Computed values

Within r2SCAN meta-GGA, ZrCoNi2Be2 [Cmmm] is found to have a maximum local moment m_max of 0.94 μB, a μ_0M_s of 0.00 T, a magnitude of the spin polarization at the Fermi level of 0.00 % and a FM stabilisation energy against the most favourable competing order of -23.2 meV per magnetic atom.
Within r2SCAN meta-GGA, Hf5ZrTi3 [P63/mcm] is found to have a maximum local moment m_max of 0.63 μB, a μ_0M_s of 0.00 T, a magnitude of the spin polarization at the Fermi level of 0.00 % and a FM stabilisation energy against the most favourable competing order of -8 meV per magnetic atom.
Th2Hf2Cu2O [I4/mmm] was studied in r2SCAN meta-GGA (remark: the magnetic order is undecided), where its maximum local moment m_max equals 0.12 μB, its μ_0M_s equals 0.09 T and its magnitude of the spin polarization at the Fermi level equals 10 %.
Ti10Sn2N5 [I4/mmm] was studied in r2SCAN meta-GGA, where its maximum local moment m_max equals 0.61 μB, its μ_0M_s equals 0.00 T, its magnitude of the spin polarization at the Fermi level equals 0.00 % and its FM stabilisation energy against the most favourable competing order equals -7 meV per magnetic atom.